DFT (r2SCAN) predicts that HgAsO3 (P-31m) has an electrons per atom (filled shells, O 2p) of 5.0 and a band centre from the valence band top (filled shells, O 2p) of -3.15 eV.